Computed values

According to DFT (PBEsol), a (10-10)-oriented surface of Zn2Cd3MgS6 (P31m) (6.0 Å thin film) has an EA of 3.81 eV.

At the DFT (PBEsol) level, W substituting for Hf (14-fold site) in Hf4NiGe4 (C2/m) (1 in 12) shows a N(E) within ~0.4 eV of EF of 0.420 states/eV per atom.

At the HISS level, Sn-site Be (BeSn) in Ca2SnO4 (dicalcium stannate) (Pbam) (substituted fraction x = 1/4) shows a computed widest DOS gap near the Fermi level EF of 2.894 eV, a computed gap between the highest occupied and lowest unoccupied levels of 2.894 eV, a net μ_spin per cell of 2 μB and a maximum local spin moment of 0.845 μB. In the lab, undoped Ca2SnO4 (Pbam) shows a band gap of 5.05 eV.

According to hybrid DFT (HSE06), a (100)-oriented surface of baddeleyite-type TaNO (4.9 Å thin film) has a computed band gap of 2.16 eV. Experimentally, bulk TaNO (P21/c) has a band gap of 2.4 eV.

According to SCAN, Au substituting for Fe in Fe2Al3Si (Fd-3m) (1 in 8) (remark: doubtful) has a spin polarisation in the vicinity of the Fermi level of 0.20 % and a maximum local spin moment of 1.527 μB.

At the DFT (PBEsol) level, a (110)-oriented surface of Pb4GeTe5 (I4) (14.2 Å thin film) shows an ionization energy of 4.52 eV.

According to optB88-vdW, N-site S (SN) (next to 1 Al, 1 Ge and 2 Mg) in Al2MgGeN4 (Pm) (substituted fraction x = 1/16) (remark: doubtful: it includes the strain energy of another functional's geometry) has a substitution energy E_sub of 2.55 eV.

According to BEEF-vdW, a neutral Ru antisite on the Pt site (RuPt) in PtRu (P4/nmm) (36-atom simulation cell, Ru-rich chemical potentials) (remark: doubtful: it includes the strain energy of another functional's geometry) has a formation enthalpy of 0.22 eV.

According to DFT (r2SCAN), RuIrO4 (P21/c) has a formation energy of -1.02 eV atom⁻¹.

At the HSE03 level, S-site Te (TeS) (site 2 of 4) in ordered Mg0.125Zn0.875S0.5Se0.5 (Cm) (substituted fraction x = 1/8) shows a computed widest DOS gap near the Fermi level EF of 2.412 eV and a computed gap between the highest occupied and lowest unoccupied levels of 2.412 eV.

According to MVS, a neutral vacancy on the Hf sublattice (VHf) (next to 4 Fe and 4 Mn) in Fe3MnHf4 (P4/mmm) (supercell size: 32 atoms) has a N(E) within ~0.4 eV of EF of 0.968 states/eV per atom, a spin polarisation in the vicinity of the Fermi level of -39.96 %, a net μ_spin per cell of 21.13 μB and a maximum local spin moment of 3.064 μB.

According to DFT (r2SCAN), InIr (C2/m) has an average volume per atom of 18.2 Å³/atom.

At the DFT (r2SCAN) level, O-site N (NO) (site 8 of 8) in Ti2NbHfO8 (Pmm2) (substituted fraction x = 1/16) shows a cell length a of 3.915 angstrom, a unit-cell edge length b of 3.869 angstrom, a lattice constant c of 9.912 angstrom, a mean dopant-site bond length (CN = 3) of 1.970 angstrom and a change in average atomic volume of 0.391 %.

At the DFT (r2SCAN) level, AgNb6BaO9 (Cm) (small pair separation) shows a shortest Ag···Ag pair distance d_min of 2.669 angstrom.

At the hybrid DFT (HSE06) level, the (100) surface of TiV2WN2 (Imm2) (3.9 Å film) shows a computed band gap of 0.00 eV.

According to HISS, ordered AgGaS0.5Se1.5 (C2) has a computed lowest direct band-gap energy E_dir of 2.043 eV.